{"formula": "Ca3Lu(BO3)3", "sg": "Ama2", "xc": "r2SCAN", "crystallographic density Dx [g/cm3]": 4.11, "decomposition energy (negative if stable) [meV atom⁻¹]": 33, "E_coh per atom [eV/atom]": 6.59}
{"formula": "CuC4N3", "sg": "Cc", "xc": "r2SCAN", "crystallographic density Dx [g/cm3]": 1.54, "E_coh per atom [eV/atom]": 5.67}
{"formula": "Y2N", "sg": "R-3m", "xc": "r2SCAN", "crystallographic density Dx [g/cm3]": 5.02, "decomposition energy (negative if stable) [meV atom⁻¹]": 78, "E_coh per atom [eV/atom]": 5.57, "electronic DOS g(EF) [per eV per atom]": 0.34}
{"formula": "La2RhN3", "sg": "Immm", "xc": "r2SCAN+rVV10", "crystallographic density Dx [g/cm3]": 7.65, "E_coh per atom [eV/atom]": 5.94, "electronic DOS g(EF) [per eV per atom]": 0.368}
{"formula": "boron oxide", "sg": "P32", "xc": "PBEsol", "crystallographic density Dx [g/cm3]": 3.14, "experimental value": "B2O3 (amorphous, vitreous): density = 1.81 g/cm³"}
{"formula": "Pr2Rh2Cd", "sg": "P4/mbm", "xc": "r2SCAN+rVV10", "crystallographic density Dx [g/cm3]": 8.84, "decomposition energy (negative if stable) [meV atom⁻¹]": 34, "electronic DOS g(EF) [per eV per atom]": 0.69}
{"formula": "ZrNbC2", "sg": "R-3m", "xc": "PBEsol", "crystallographic density Dx [g/cm3]": 7.33, "electronic DOS g(EF) [per eV per atom]": 0.31}
{"formula": "titanium monosulfide", "sg": "P-6m2", "xc": "r2SCAN", "crystallographic density Dx [g/cm3]": 4.47, "decomposition energy (negative if stable) [meV atom⁻¹]": -124, "E_coh per atom [eV/atom]": 5.47, "electronic DOS g(EF) [per eV per atom]": 0.15, "experimental value": "TiS (rhombohedral, high temperature form): density = 4.5 g/cm³"}